DFT results

Formula	Symmetry	Functional	Calculated Eg (direct) [eV]
cubic NaRa₂O₆Br	Fm3̄m	DD-r²SCANH	3.838